Crystal & Space group & Method & K$_0$ [GPa] & expt. \\
\hline
copper indium ditelluride & P3m1, #156 & PBE & 40 & CuInTe2 (chalcopyrite, I-42d): bulk modulus = 45.4 GPa \\